Simulation summary

| Formula | Symmetry | Case | Functional | Result |
|---|---|---|---|---|
| BaSnV2O8 | P-3m1 | - | PBEsol | formation energy per atom -2.5 eV atom⁻¹ |
| rhombohedral Cs$_3$K$_2$AgSb$_2$ | R-3m, #166 | biaxially strained by -3.6% in the (10-10) plane | AM05 | electron band mass 0.18 m_0 |